{"formula": "La4RuIr", "sg": "Cmmm", "xc": "PET-OMat-S (machine-learned potential)", "lowest optical phonon at the zone centre (negative if imaginary) [cm⁻¹]": 11.90}
{"formula": "InGa2AlAs4", "sg": "R3m", "xc": "r2SCAN", "lowest optical phonon at the zone centre (negative if imaginary) [cm⁻¹]": 43.98}
{"formula": "Sc2C", "sg": "P-3m1", "case": "-1% biaxial strain in the (0001) plane", "xc": "PET-OMat-S (machine-learned potential)", "lowest optical phonon at the zone centre (negative if imaginary) [cm⁻¹]": 200.1}
{"formula": "ordered AlTe0.5Se0.5", "sg": "R3m", "xc": "PBEsol+D3", "lowest optical phonon at the zone centre (negative if imaginary) [cm⁻¹]": 54.47}
{"formula": "Cs2YbCl4", "sg": "I4/mmm", "case": "under an applied pressure of 1.5 GPa", "xc": "PBEsol", "lowest optical phonon at the zone centre (negative if imaginary) [cm⁻¹]": 42.28}
{"formula": "Mg2ScPd3", "sg": "P4/mmm", "xc": "PBEsol", "lowest optical phonon at the zone centre (negative if imaginary) [cm⁻¹]": 90.02}
{"formula": "TaNi6Sn", "sg": "P4/mmm", "case": "(110) plane strained biaxially by -1%", "xc": "PBEsol", "lowest optical phonon at the zone centre (negative if imaginary) [cm⁻¹]": 120.2}
{"formula": "TiZrGe", "sg": "Pmm2", "xc": "SevenNet-0 (machine-learned potential)", "lowest optical phonon at the zone centre (negative if imaginary) [cm⁻¹]": 101.2}
{"formula": "Ti2ZnN MAX phase", "case": "(0001) plane strained biaxially by +1%", "xc": "PBEsol", "lowest optical phonon at the zone centre (negative if imaginary) [cm⁻¹]": 84.27}
{"formula": "FeN4", "sg": "P-1", "case": "-1% biaxial strain in the (001) plane", "xc": "PET-OMat-S (machine-learned potential)", "lowest optical phonon at the zone centre (negative if imaginary) [cm⁻¹]": 351.7}
{"formula": "TaNiSi", "sg": "F-43m", "case": "at 20 GPa", "xc": "r2SCAN", "lowest optical phonon at the zone centre (negative if imaginary) [cm⁻¹]": 276.9}
{"formula": "La4Al4SeS", "sg": "C2/m", "xc": "PBEsol", "lowest optical phonon at the zone centre (negative if imaginary) [cm⁻¹]": 85.27}
{"formula": "AuF2", "sg": "Cmce", "xc": "vdW-DF2", "lowest optical phonon at the zone centre (negative if imaginary) [cm⁻¹]": 71.81}
{"formula": "PbZn3TeSe3", "sg": "Pm", "xc": "BEEF-vdW", "remark": "doubtful: the result may have an error that comes from the set-up or the analysis", "lowest optical phonon at the zone centre (negative if imaginary) [cm⁻¹]": 12.01}
{"formula": "HfNbCr4", "sg": "F-43m", "case": "+3% biaxial strain parallel to (110), zero out-of-plane strain", "xc": "r2SCAN", "lowest optical phonon at the zone centre (negative if imaginary) [cm⁻¹]": 158.1}
{"formula": "TaSi2", "sg": "Fddd", "case": "[100], [001] shear strain component = +6.75%", "xc": "HISS", "lowest optical phonon at the zone centre (negative if imaginary) [cm⁻¹]": 152.6}
{"formula": "Ge13C", "sg": "I-4m2", "case": "(001) plane strained biaxially by +2%", "xc": "PET-OMAD-S (machine-learned potential)", "lowest optical phonon at the zone centre (negative if imaginary) [cm⁻¹]": 47.24}
{"formula": "LiInO2", "sg": "R-3m", "xc": "PBEsol", "lowest optical phonon at the zone centre (negative if imaginary) [cm⁻¹]": 111.4, "mean electronic relative permittivity": 4.153, "long-wavelength refractive index (mean over directions)": 2.038, "birefringence (extraordinary less ordinary index)": -0.180}
{"formula": "LaAuGa6", "sg": "P4/mmm", "xc": "HSE06", "lowest optical phonon at the zone centre (negative if imaginary) [cm⁻¹]": 46.93}
{"formula": "CsAlSi", "sg": "P-6m2", "xc": "PBEsol", "lowest optical phonon at the zone centre (negative if imaginary) [cm⁻¹]": 71.84}
{"formula": "HfZrNb2Si2", "sg": "I4mm", "xc": "PBEsol", "lowest optical phonon at the zone centre (negative if imaginary) [cm⁻¹]": 113.9}
{"formula": "KLi2Sb", "sg": "R-3m", "xc": "PBEsol", "lowest optical phonon at the zone centre (negative if imaginary) [cm⁻¹]": 68.05}
{"formula": "InGa3Sb4", "sg": "R3m", "xc": "PET-MAD-S 1.6 (machine-learned potential)", "lowest optical phonon at the zone centre (negative if imaginary) [cm⁻¹]": 33.57, "mean lattice thermal conductivity at 300 K [W/(m K)]": 14.67, "lattice thermal conductivity across the c axis at 300 K [W/(m K)]": 16.31, "mean lattice thermal conductivity at 300 K with a single isotope of each element [W/(m K)]": 14.84}
{"formula": "Cs2Na2OAt2", "sg": "I4/mmm", "xc": "PBEsol", "lowest optical phonon at the zone centre (negative if imaginary) [cm⁻¹]": -44.81}
{"formula": "Pt7Ni2", "sg": "P-31m", "case": "(11-20) plane strained biaxially by +2.4%", "xc": "PBEsol", "lowest optical phonon at the zone centre (negative if imaginary) [cm⁻¹]": 57.74}
{"formula": "Ge2S3", "sg": "R-3", "case": "+2% [0001] uniaxial strain", "xc": "r²SCAN+rVV10", "lowest optical phonon at the zone centre (negative if imaginary) [cm⁻¹]": 88.24}
{"formula": "InNbF6", "sg": "Fm-3m", "xc": "AM05", "lowest optical phonon at the zone centre (negative if imaginary) [cm⁻¹]": -25.19}
{"formula": "V2O", "sg": "P-3m1", "case": "constrained to the Ti2O lattice", "xc": "PET-MAD-S 1.6 (machine-learned potential)", "lowest optical phonon at the zone centre (negative if imaginary) [cm⁻¹]": -126.5}
{"formula": "HfAuAl", "sg": "P6_3/mmc", "case": "constrained to the NbAuAl lattice", "xc": "HSE12", "lowest optical phonon at the zone centre (negative if imaginary) [cm⁻¹]": 50.97}
{"formula": "Zn4TaPN6", "sg": "Cm", "xc": "r2SCAN", "lowest optical phonon at the zone centre (negative if imaginary) [cm⁻¹]": 113.8}
{"formula": "Cd3Zn3S2Se4", "sg": "P3m1", "case": "-0.8% [1-100] uniaxial strain", "xc": "r2SCAN", "lowest optical phonon at the zone centre (negative if imaginary) [cm⁻¹]": 24.27}
{"formula": "SrPbP", "sg": "P4/nmm", "case": "under an applied pressure of 1.5 GPa", "xc": "HSE06", "lowest optical phonon at the zone centre (negative if imaginary) [cm⁻¹]": 42.02}